DFT results

MVS gives NaAgTe (P63/mmc) a hole mass (harmonic mean over directions) of 0.277 m_e. PBEsol gives Cu3CdZn2S6 (P3m1) a bulk modulus of 81 GPa. r²SCAN+D3(BJ) predicts that CaMgZnWO6 (R3) has a calculated band gap of 3.55 eV. AK13 predicts that Li4HgSb2 (R-3m) has a mean electron mass of 0.24 m_e. WC predicts that orthorhombic nickel germanide (Pnma) (-3% biaxial strain in the (001) plane) (remark: doubtful) has an energy relative to the unstrained cell of 17.76 meV/atom. PET-OMat-S (machine-learned potential) gives HfTiAg4Al2 (P-6m2) a volume of 18.1 Å³/atom. PBEsol predicts that Mg2PH (R-3m) (remark: without LO-TO splitting) has a top optical phonon of 697 cm-1. r²SCAN+D3(BJ)-ATM predicts that BaSrTi2O6 (Fm-3m) has a highest zone-centre vibration of the computed cell of 800.2 cm⁻¹. r²SCAN+D3(BJ) predicts that ZrAs2O6F2 (P-3m1) has a volume of 14.8 Å³/atom. MACE-MPA-0 (machine-learned potential) predicts that GaAl4Sb3As2 (R3m) (remark: without LO-TO splitting) has a top optical phonon of 329 cm-1. r²SCAN gives Mg4Hg2TeS5 (P1) an energy of formation of -1.09 eV/atom. vdW-DF3-opt2 gives Cu3Al (P4/mmm) a density of states within about 0.4 eV of the Fermi level of 0.295 states/eV per atom.